Crystal; Symmetry; Theory; Remark; Hole mass (harmonic mean over directions) [m_e]
trigonal In1 Li1 S2; P3̄m1; DFT-r2SCAN; doubtful; 0.624
monoclinic Au2 Bi2 Cs1 K3; Pm; AM05; doubtful; 1.532
tetragonal Ge1 Mg3 Te4; I4̄2m; TM; -; 0.643
tetragonal P4 Si1 Sn1 Zn2; I4̄; DFT-r2SCAN; -; 0.256